Calculations on a phosphorus dopant on an oxygen site (PO) in α-Al2O3 (space group R-3c, no. 167) (net spin 1 μB at charge +4 and 0 μB at charge +3) with HSE06 (remark: it has rearranged away from the named sites; an unsure charge correction) yield a transition level (+4/+3) above E_v of 2.99 eV and a transition level (+4/+3) below E_c of 5.12 eV. Calculations on tricarbonyl(trimethylenemethane)ruthenium adsorbed on a full inhibitor layer of acetic acid (bound by AcOH + OH* → C2H3O2* + H2O; 5.7 per nm²) on wurtzite-structure (B4) CoO(0001) with 5.7 bridging OH per nm², standing in for the native oxide of cobalt (1.40 nm² cell) with rev-vdW-DF2//r2SCAN+rVV10 (remark: not checked against measurements; this method nearly closes the oxide's gap) yield an adsorption energy for molecular (undissociated) adsorption, negative if favourable of -0.36 eV. With ωB97M-V//PBE0-D3(BJ), we obtain for gaseous Fe(CO)4(NCMe) (NCMe: acetonitrile) a ground-state multiplicity of 1. With r2SCAN+rVV10, we obtain for the reaction O-H* + SiH3(NiPr2) → O-SiH3* + HNiPr2 (first ligand exchange) on hydroxylated wurtzite ZnO(0001) with 5.6 bridging OH/nm² (1.08 nm² cell) (remark: other bonds change too; the polar slab has an unscreened field) a ZPE(TS) − ZPE(adsorbed state) of -0.05 eV and a zero-point correction to E_ads before reaction of 0.03 eV. With r2SCAN with semicore states, we obtain for a Zn atom (bonded to 4 O at 1.90 to 2.06 Å) in low-density non-crystalline InGaZnO4 (mass density 5.24 g/cm³) (defect-free, quenched sample 5) (remark: such values missed their lab check; a learned potential made the glass) a ⁶⁷Zn quadrupole coupling constant (C_Q) of -23.1 MHz. Calculations on a free-standing (112) film of 8 cation layers cut from tetragonal (P42/nmc) HfO2 (indexed on a 3.6 × 3.6 × 5.2 Å cell, with 3 × (O replaced by NH) on each face per 36 Å² cell) with r2SCAN on r2SCAN+rVV10 geometries (remark: not checked against measurements) yield a surface energy (mean of both faces, relative to the crystal and free NH3 and H2O at 0 K) of 2.9 J m-2, a ΔE vs. bulk m-phase (P21/c) and free NH3 and H2O at 0 K of 973.9 meV per cation, an energy of the parent bulk crystal relative to the bulk monoclinic (P21/c) phase of 147.5 meV per cation and an E(products) − E(reactants) per O replaced by NH when the bare slab reacts with NH3 and liberates H2O of 0.816 eV. With HSE06 (relaxed in HSE06), we obtain for chlorine interstitial defect in amorphous In-Ga-Zn oxide of metal composition In:Ga:Zn = 1:2:1 (at a site where it rests at charge -1 as a chloride ion, with Cl bonded to Ga at 2.28 Å, In at 2.57 Å, Fermi level at the conduction band minimum, against ½Cl2) (remark: a learned potential made the glass; not checked against measurements; one site in one model; includes a lasting rearrangement of the glass) a formation energy in charge state -1 of -1.81 eV. Calculations on an O atom (bonded to 3 In and 1 Zn at 2.00 to 2.23 Å) in amorphous In-Ga-Zn oxide (In:Ga:Zn = 4:2:3) (defect-free, quenched sample 5) with r²SCAN (remark: such values missed their lab check; a learned potential made the glass; the sign means little, as η is near 1) yield a ¹⁷O QCC (C_Q) of -2.40 MHz and a quadrupolar asymmetry parameter η_Q of 0.97.